Simulation summary

- SrCuO2 (space group Cmcm), F substituting for O (3-fold site), 1 in 16: DFT-r2SCAN substitutional energy -0.75 eV